DFT results

[RPBE on rescaled r2SCAN geometries] excess sulfur atom in a-Ti37Al27C36, mean over sampled cells, zero-point vibrations neglected (remark: not checked against measurements; a site's energy may be too low, if the glass itself settled; a cell of the glass isn't fully settled; the settled glass's own saddles weren't calculated, which makes the barrier unsure; a most stable site has a host atom moved to another place, and a lower one may have been missed; the glass itself settled at a site, which makes this unsure; for H in metallic glasses such barriers are mostly above the measured ones; a learned potential made the glass): diffusion activation energy = 2.03 eV